First-principles data

1. Cu7MnCr8O32 (space group No. 2): r²SCAN+U compression modulus 81 GPa